Calculated properties

Pt₄NiAg (P4/mmm) (spins ferromagnetic) was studied in BEEF-vdW (remark: doubtful: it includes the strain energy of another functional's geometry), where its enthalpy of formation equals 0.0 eV atom⁻¹. Within HSE06 hybrid DFT, Hf₂RhCu₃Al₂ (P3m1) is found to have an enthalpy of formation of -0.5 eV atom⁻¹. Within DFT (PBEsol), Pd₂CuSn (P4/mmm) is found to have an enthalpy of formation of -0.4 eV atom⁻¹. CuAlSTe (I2₁2₁2₁) was studied in DFT (PBEsol), where its enthalpy of formation equals -0.5 eV atom⁻¹. Mn₂B (I4/mcm) was studied in DFT-LDA (remark: doubtful: it includes the strain energy of another functional's geometry), where its enthalpy of formation equals -0.5 eV atom⁻¹. Experiment gives it a formation enthalpy of -91.6 kJ/mol (tetragonal, 298 K). Within DFT (PBEsol), Ta₄Nb₃W (P4/mmm) is found to have an enthalpy of formation of 0.0 eV atom⁻¹. Within DFT (PBEsol), Ti₄Ag₃Au₅ (I4mm) (I4mm order with 40% unlike pairs) is found to have an enthalpy of formation of -0.2 eV atom⁻¹. PdNi6Sn4 (P3m1) was studied in GAM (remark: doubtful: it includes the strain energy of another functional's geometry), where its enthalpy of formation equals -0.3 eV atom⁻¹. Within DFT-LDA, Ag4Sn (R-3m) is found to have an enthalpy of formation of 0.1 eV atom⁻¹. ordered SnS₁.₂₅Te₀.₇₅ (P3m1) was studied in rev-vdW-DF2, where its enthalpy of formation equals -0.3 eV atom⁻¹. InGaSSe₂ (P3m1) was studied in optB88-vdW (remark: doubtful: it includes the strain energy of another functional's geometry), where its enthalpy of formation equals -0.5 eV atom⁻¹. Within PET-OMat-S (machine-learned potential), Ba₂AgAu₄Sb₃ (P-4m2) is found to have an enthalpy of formation of -0.6 eV atom⁻¹. Within PBE+U, K₂V₂Al₂O₇ (Cm) is found to have an enthalpy of formation of -2.6 eV atom⁻¹. Within DFT (PBEsol), BAl₃Sb₂As₂ (Cmm2) is found to have an enthalpy of formation of 0.0 eV atom⁻¹. Within r2SCAN meta-GGA, Nb3Ag2 (P63/mmc) is found to have an enthalpy of formation of 0.8 eV atom⁻¹. Within r2SCAN meta-GGA, Cd2Zn3S2Se3 (Imm2) is found to have an enthalpy of formation of -0.8 eV atom⁻¹. Cu2ZnSiS2Se2 (Fmm2) was studied in r2SCAN meta-GGA, where its enthalpy of formation equals -0.6 eV atom⁻¹. Within TM, ZrGa (Cmcm) (remark: doubtful: it includes the strain energy of another functional's geometry) is found to have an enthalpy of formation of -0.7 eV atom⁻¹. Within DFT (PBEsol), BaW₂O₆ (P-31m) is found to have an enthalpy of formation of -2.3 eV atom⁻¹. BaCu₆As₂ (P4/mmm) was studied in r2SCAN meta-GGA, where its enthalpy of formation equals -0.3 eV atom⁻¹. Within DFT (PBEsol), Ru₂NiSi₂ (P3m1) is found to have an enthalpy of formation of 0.0 eV atom⁻¹. Within DFT (PBEsol), Co2Ag3Ir3 (Amm2) is found to have an enthalpy of formation of 0.3 eV atom⁻¹. Within RPA@r2SCAN, InBPAs (R3m) is found to have an enthalpy of formation of 0.0 eV atom⁻¹. Within BEEF-vdW, FeCoAl (I4mm) is found to have an enthalpy of formation of -0.3 eV atom⁻¹.